Calculated properties

formula & case & functional & shortest Hg-Al distance from the solute [Å] & Bader charge on the Hg solute atom [e] & volume of the Voronoi polyhedron around the Hg solute [Å^3] \\
\hline
Hg at the Σ7 symmetric tilt GB with (321) boundary plane and [-111] rotation axis in fcc Al & most stable site, solute coverage of 1 atom per 1.19 nm² & DFT-r2SCAN & 2.64 & -1.97 & 17.6 \\